formula	space group	method	formation energy [eV per atom]
IrCsO2	R-3m	SevenNet-l3i5 (machine-learned potential)	-0.66